- amorphous HfO2 between Ti3AlC(001) electrodes, Al atom (bonded to 1 O at 1.90 Å and 7 Ti at 2.61 to 3.11 Å; 3.2 Å from the defect's centre; in the electrode's outer plane) at Al on Hf's site (2.9 Å into the amorphous HfO2 from the electrode's outer plane) in a stack: LAK ΔSCF on r2SCAN geometries (remark: atoms' shifts narrowly missed their lab check; one small model of the interface; includes a wider rearrangement of the stack; the stack's own moments are left out) Al 2p CEBE (zero at E$_{F}$, scale calibrated to one measured line) 72.53 eV
- non-crystalline Al$_{2}$O$_{3}$ confined between the (001) faces of two TiN electrodes, Al atom (bonded to 3 O at 1.84 to 1.87 Å; 1.6 Å from the defect's centre; 3.6 Å into the amorphous Al2O3 from the electrode's outer plane) at an O vacancy (2.2 Å into the amorphous Al2O3 from the electrode's outer plane) in a stack: r2SCAN ΔSCF (remark: atoms' shifts narrowly missed their lab check; one small model of the interface; the stack has a lower, rebuilt form; the oxide's binding energies are probably too high) Al 2p CEBE (zero at E$_{F}$, scale calibrated to one measured line) 75.33 eV